{"formula": "4H-SiC", "case": "zirconium atom occupying a carbon lattice site, 4H crystal with 1E20 cm-3 defects of charge +1 and spin 2S = 1, Zr sitting off the k-type C lattice site, carrier-phonon scattering omitted", "xc": "HSE06 (partly with r²SCAN force constants) + T-matrix and Boltzmann transport", "remark": "the same calculation in r2SCAN missed its lab check on dopants that give free carriers; the defect's scattering is probably a little low; leaves out scattering by the defect's spin or reorientation; from a small supercell, whose images affect the defect strongly", "mean phonon-defect scattering rate from the force-constant change alone (2 THz) [ns⁻¹]": 0.32, "mean phonon-defect scattering rate from the force-constant change alone (3 THz) [ns⁻¹]": 1.7, "mean phonon-defect scattering rate from the force-constant change alone (4 THz) [ns⁻¹]": 5.9, "mean phonon-defect scattering rate from the force-constant change alone (6 THz) [ns⁻¹]": 71, "mean phonon-defect scattering rate from the force-constant change alone (8 THz) [ns⁻¹]": 230, "mean phonon-defect scattering rate from the force-constant change alone (12 THz) [ns⁻¹]": 230}